Task: estimate the r²SCAN+rVV10 result for a surface Si atom (bonded to 4 Ni and Si, and to N of the adsorbate; level with the adsorbate-free surface's top heavy atom) beside intact adsorbed HNEt2 on pristine NiSi(010) in the Pnma setting with b as the smallest lattice parameter (surface concentration Γ = 0.89 nm⁻²) (remark: the thin slab distorts; the surface is metastable, as it has a lower form).
Answer: shortest bond length Si-Ni 2.24 Å, longest bond length Si-Ni 2.41 Å, bond length Si-Si 2.47 Å and bond length Si-N (to the adsorbate) 1.95 Å